formula; case; theory; remark; result
bare TiN(100); "H2 adsorbed on a full inhibitor layer of butylamine (bound by BuNH2 → C4H10N* + ½ H2; 5.6 per nm²), 1.78 nm² cell, gas at 10 Pa"; transition-state theory on r2SCAN+rVV10; this method missed its lab check on layers' densities and losses; log10(equilibrium coverage) of the molecularly adsorbed species at 250 °C, as a fraction of sites and with reactions neglected -9.9
amorphous HfO2 surface with an OH density of 6.7 nm⁻²; "reaction Hf(NMe2)4 → HfC8H24N4(H)* (in which the surface's O-H bond parts, with what it took from the surface in brackets; Hf(NMe2)4 = tetrakis(dimethylamido)hafnium) at a full inhibitor layer of HCOOH (bound by HCOOH + OH* → CHO2* + H2O; 6.7 per nm²), less one molecule per cell,, supercell area of 1.19 nm²"; HSE06-D3(BJ)//r2SCAN+rVV10; "not checked against measurements; an unconfirmed saddle; one patch of a glass that a learned potential made"; "ΔE_TS (vs. separated reactants) -0.15 eV; transition-state energy relative to the adsorbed state 1.14 eV"
bare Ru(0001); "dimethylbis(methylcyclopentadienyl)hafnium adsorbed on a full inhibitor layer of butanethiol (bound by BuSH → C4H9S* + ½ H2; 5.7 per nm²), less one molecule per cell,, 1.57 nm² cell, gas at 10 Pa"; transition-state theory on rev-vdW-DF2//r2SCAN+rVV10; "not checked against measurements; with estimated vibrations"; log10(equilibrium coverage) of the molecularly adsorbed species at 250 °C, as a fraction of sites and with reactions neglected -9.3
dehydrated surface of amorphous SiO2 bearing strained, exposed Si centers and 1.4 free OH groups per square nanometer; bis(cyclopentadienyl)ruthenium adsorbed, supercell area of 1.45 nm²; HSE06-D3(BJ)//r2SCAN+rVV10; "not checked against measurements; one patch of a glass that a learned potential made; the slab has a lower form"; E_ads of the molecule (negative = bound) -0.89 eV
W(110) (clean surface); "tetrakis(dimethylamido)hafnium adsorbed on a full inhibitor layer of CF3C2H4SH (bound by CF3C2H4SH → C3H4SF3* + ½ H2; 6.1 per nm²), supercell area of 1.48 nm²"; rev-vdW-DF2//r2SCAN+rVV10; not checked against measurements; E_ads of the molecule (negative = bound) -0.51 eV